r2SCAN+D3(BJ) predicts that Hf2Se10Sn3 (C2/m) has a mean atomic volume of 26 A^3/atom.